DFT results

Q: What does r²SCAN give for AlZnAu (#70)?
A: The 11 component of the elastic stiffness tensor in Voigt notation is 138 GPa, the 12 component of the elastic stiffness tensor in Voigt notation is 80.4 GPa, the 13 component of the elastic stiffness tensor in Voigt notation is 101 GPa, the 22 component of the elastic stiffness tensor in Voigt notation is 141 GPa, the 23 component of the elastic stiffness tensor in Voigt notation is 90.0 GPa and the 33 component of the elastic stiffness tensor in Voigt notation is 123 GPa.

Q: What does r²SCAN give for Rh₉La₂B₆ (#191)?
A: The 11 component of the elastic stiffness tensor in Voigt notation is 335 GPa, the 12 component of the elastic stiffness tensor in Voigt notation is 150 GPa, the 13 component of the elastic stiffness tensor in Voigt notation is 126 GPa, the 33 component of the elastic stiffness tensor in Voigt notation is 427 GPa and the 44 component of the elastic stiffness tensor in Voigt notation is 94.6 GPa.

Task: estimate the r²SCAN result for InBaSi (#74).
Answer: 11 component of the elastic stiffness tensor in Voigt notation 66.2 GPa, 12 component of the elastic stiffness tensor in Voigt notation 31.5 GPa, 13 component of the elastic stiffness tensor in Voigt notation 20.9 GPa, 22 component of the elastic stiffness tensor in Voigt notation 82.5 GPa, 23 component of the elastic stiffness tensor in Voigt notation 21.5 GPa and 33 component of the elastic stiffness tensor in Voigt notation 94.1 GPa

Q: What does r²SCAN give for ZrRhAl (Pnma)?
A: The 11 component of the elastic stiffness tensor in Voigt notation is 205 GPa, the 12 component of the elastic stiffness tensor in Voigt notation is 123 GPa, the 13 component of the elastic stiffness tensor in Voigt notation is 112 GPa, the 22 component of the elastic stiffness tensor in Voigt notation is 220 GPa, the 23 component of the elastic stiffness tensor in Voigt notation is 119 GPa and the 33 component of the elastic stiffness tensor in Voigt notation is 255 GPa.

Task: estimate the r²SCAN result for LaFeC2 (Cc).
Answer: 44 component of the elastic stiffness tensor in Voigt notation 80.3 GPa, 55 component of the elastic stiffness tensor in Voigt notation 72.8 GPa, 66 component of the elastic stiffness tensor in Voigt notation 74.3 GPa, 15 component of the elastic stiffness tensor in Voigt notation 2.5 GPa, 25 component of the elastic stiffness tensor in Voigt notation 6.0 GPa and 35 component of the elastic stiffness tensor in Voigt notation -3.2 GPa

Task: estimate the r²SCAN+U result for Mn₃Cr₂NbP₆O₂₄ (#1).
Answer: 24 component of the elastic stiffness tensor in Voigt notation -12.6 GPa, 25 component of the elastic stiffness tensor in Voigt notation -8.7 GPa, 26 component of the elastic stiffness tensor in Voigt notation -18.5 GPa, 34 component of the elastic stiffness tensor in Voigt notation -3.9 GPa, 35 component of the elastic stiffness tensor in Voigt notation -11.6 GPa and 36 component of the elastic stiffness tensor in Voigt notation -15.6 GPa

Task: estimate the r²SCAN+U result for FeVO₄·H₂O (#2).
Answer: 45 component of the elastic stiffness tensor in Voigt notation 1.6 GPa, 46 component of the elastic stiffness tensor in Voigt notation -2.2 GPa and 56 component of the elastic stiffness tensor in Voigt notation -0.5 GPa

Q: What does r²SCAN+rVV10 give for InAgGeS₄ (#82)?
A: The 11 component of the elastic stiffness tensor in Voigt notation is 50.4 GPa, the 12 component of the elastic stiffness tensor in Voigt notation is 21.7 GPa, the 13 component of the elastic stiffness tensor in Voigt notation is 34.5 GPa, the 33 component of the elastic stiffness tensor in Voigt notation is 49.1 GPa, the 44 component of the elastic stiffness tensor in Voigt notation is 21.5 GPa and the 66 component of the elastic stiffness tensor in Voigt notation is 15.3 GPa.

Q: What does r²SCAN give for La₄CS₃ (#13)?
A: The 44 component of the elastic stiffness tensor in Voigt notation is 63.1 GPa, the 55 component of the elastic stiffness tensor in Voigt notation is 63.5 GPa, the 66 component of the elastic stiffness tensor in Voigt notation is 47.5 GPa, the 15 component of the elastic stiffness tensor in Voigt notation is -21.6 GPa, the 25 component of the elastic stiffness tensor in Voigt notation is 20.0 GPa and the 35 component of the elastic stiffness tensor in Voigt notation is -1.0 GPa.

Task: estimate the r²SCAN result for TaNiRuIr (Pmmm).
Answer: 11 component of the elastic stiffness tensor in Voigt notation 426 GPa, 12 component of the elastic stiffness tensor in Voigt notation 238 GPa, 13 component of the elastic stiffness tensor in Voigt notation 243 GPa, 22 component of the elastic stiffness tensor in Voigt notation 447 GPa, 23 component of the elastic stiffness tensor in Voigt notation 180 GPa and 33 component of the elastic stiffness tensor in Voigt notation 470 GPa

Q: What does r²SCAN give for ScGaSn (Cmcm)?
A: The 44 component of the elastic stiffness tensor in Voigt notation is 30.0 GPa, the 55 component of the elastic stiffness tensor in Voigt notation is 76.8 GPa and the 66 component of the elastic stiffness tensor in Voigt notation is 43.0 GPa.

Task: estimate the r²SCAN result for Zr2GaN (R3m).
Answer: 11 component of the elastic stiffness tensor in Voigt notation 284 GPa, 12 component of the elastic stiffness tensor in Voigt notation 80.0 GPa, 13 component of the elastic stiffness tensor in Voigt notation 94.3 GPa, 33 component of the elastic stiffness tensor in Voigt notation 264 GPa, 44 component of the elastic stiffness tensor in Voigt notation 97.8 GPa and 14 component of the elastic stiffness tensor in Voigt notation -6.6 GPa

Q: What does r²SCAN+U give for MoFeLiO₄Cl (#11)?
A: The 46 component of the elastic stiffness tensor in Voigt notation is 3.1 GPa.

Task: estimate the r²SCAN result for Pt₃MgO₆ (#65).
Answer: 44 component of the elastic stiffness tensor in Voigt notation 31.3 GPa, 55 component of the elastic stiffness tensor in Voigt notation 71.2 GPa and 66 component of the elastic stiffness tensor in Voigt notation 122 GPa

Task: estimate the r²SCAN result for PtPdTi₂ (#65).
Answer: 44 component of the elastic stiffness tensor in Voigt notation 97.0 GPa, 55 component of the elastic stiffness tensor in Voigt notation 38.1 GPa and 66 component of the elastic stiffness tensor in Voigt notation 95.2 GPa

Q: What does r²SCAN give for Ta₄CuTe₄Se₄ (#216)?
A: The 11 component of the elastic stiffness tensor in Voigt notation is 85.1 GPa, the 12 component of the elastic stiffness tensor in Voigt notation is 57.4 GPa and the 44 component of the elastic stiffness tensor in Voigt notation is 21.3 GPa.